First-principles data

| formula | symmetry | system | functional | result |
|---|---|---|---|---|
| Na2SnGeCl6 | R3 | -1.5% uniaxial strain along [1-100] | HSE06 hybrid DFT | calculated band gap 4.61 eV |
| SnHf2Se6 | P-3m1 | - | rev-vdW-DF2 | formation energy -1.03 eV/atom |